the (010) Ge2 Ta1 Ti1 surface [Amm2] (film 9.0 angstroms in thickness) was studied in GGA-PBEsol, where its surface energy equals 1.84 J/m². In experiments on bulk Pt0.5Ni0.5 (alloy, disordered fcc, Fm-3m), the band gap is 0 eV (a metal, no gap). the (11-20) Ni1 Pt1 surface [R-3m] (film 6.7 angstroms in thickness) was studied in GGA-PBEsol, where its calculated band gap equals 0.00 eV. Co1 Ir1 V6 [Pm-3] was studied in GGA-PBEsol, where its lattice constant a equals 4.667 Å. Within PBE+D3(BJ), a free-standing 2D crystal of Br6 Gd1 Y1 [C2] (1L nanosheet) is found to have an electron affinity of 5.11 eV. Rb1 Sm1 Te2 [R-3m] was studied in GGA-PBEsol, where its density of states within about 0.2 eV of the Fermi level equals 2.247 states/eV per atom, its mean Fermi velocity equals 0.652 10⁵ m/s, its spin polarisation near the Fermi level equals 96.73 % and its largest spin moment on one atom equals 5.284 μB. Si6 Ta2 Zr1 [C222] was studied in MACE-MPA-0 (machine-learned potential), where its shear modulus (Hill average) equals 128.2 GPa, its Young's modulus (Hill average) equals 319.3 GPa, its Poisson's ratio (Hill average) equals 0.245, its longitudinal speed of sound in a polycrystal equals 7.051 km/s, its transverse speed of sound in a polycrystal equals 4.096 km/s and its elastic Debye temperature equals 548.5 K. ordered GaAs0.75P0.25 [P-43m] was studied in GGA-PBE, where its energy of mixing from GaP and GaAs in the F-43m structure equals 6.761 meV/atom. The Hg_Na defect (site 1 of 2) in H6 Na2 O10 S1 Se1 [P1] (1 of 4 replaced) was studied in LDA, where its calculated widest gap near the Fermi level equals 2.128 eV and its calculated gap between filled and empty levels equals 0.000 eV. The Sn_Ga defect (site 1 of 3) in ordered Ga1.5Al0.5O3 [R3] (1 of 12 replaced) was studied in r²SCAN, where its lattice constant a equals 4.982 Å, its lattice constant c equals 13.42 Å, its mean distance from the doped site to its 6 nearest neighbours equals 2.148 Å and its change in volume per atom equals 2.891 %. Vanadium on the tungsten site in Nb1 Se2 Te2 W1 [P3m1] (1 of 4 replaced) was studied in rev-vdW-DF2 (remark: doubtful), where its density of states within about 0.4 eV of the Fermi level equals 0.592 states/eV per atom. Within MACE-MPA-0 (machine-learned potential), Mn1 Pd1 Si1 [P-62m] is found to have a shear modulus (Hill average) of 57.10 GPa, a Young's modulus (Hill average) of 149.8 GPa, an elastic constant C11 of 216.8 GPa, an elastic constant C12 of 88.22 GPa, an elastic constant C13 of 114.1 GPa and an elastic constant C33 of 142.3 GPa. As measured, AlN (P63mc) has a band gap of 6.28 eV. wurtzite aluminium nitride [P6_3mc] was studied in HSEsol, where its calculated band gap equals 5.30 eV. Within LDA, a free-standing 2D crystal of Mo1 S1 Se1 [P6_3mc] (number of layers: 3) (remark: doubtful) is found to have an ionization potential of 3.84 eV. ScAlO3 [R3c] was studied in LAK (remark: doubtful: it includes the strain energy of another functional's geometry), where its energy of formation equals -3.56 eV per atom. Within GGA-PBEsol, the P_Te defect (next to 2 Bi and 1 Sb) in a sheet of Bi1 S1 Sb1 Te2 (dopant: P, 25%) is found to have a lattice constant a of 4.055 Å, a lattice constant b of 7.048 Å, a height between the outermost atoms of 7.072 Å, a mean distance from the doped site to its 3 nearest neighbours of 2.664 Å and a change in area per atom of -4.811 %. The (001) surface of Na2CuInP2 [P-4m2] (14.2 Å film) was studied in GGA-PBE, where its mean distance to the nearest neighbour equals 2.737 Å, its distance between the film's outermost nuclei equals 12.05 Å and its shortest distance between two atoms equals 2.583 Å.